| formula | space group | system | theory | remark | electron effective mass [m_e] | measured |
|---|---|---|---|---|---|---|
| wurtzite ZnSe | P63mc | -0.75% biaxial strain in the (0001) plane | PBE | - | 0.10 | unstrained ZnSe (cubic, F-43m): electron mass 0.17 m_e |
| CuLi2NaO2 | I4mm | - | AM05 | - | 1.08 | - |
| WSTe | Cm | -2.4% uniaxial strain along [100], other dimensions held | PBE+D3(BJ) | doubtful | 0.52 | - |
| Pb2SnTiO6 | Pmm2 | - | LDA | doubtful | 0.75 | - |
| AlInN2 | P4/mmm | on the lattice of ScInN2 | SCAN | - | 0.10 | - |
| SrSi6N8 | Imm2 | -3% uniaxial strain along [001] | r2SCAN | - | 1.68 | - |
| AuAsP2Se7 | C2 | - | PBE | - | 0.40 | - |
| ZrGeO4 | Pmn2_1 | +3% biaxial strain in the (100) plane | LDA | - | 0.37 | - |